DFT results

Zn2SSe (R3m), +2% biaxial strain in the (0001) plane / PBEsol / V/N: 21 A^3/atom
cubic Ni4N / r²SCAN / V/N: 10 A^3/atom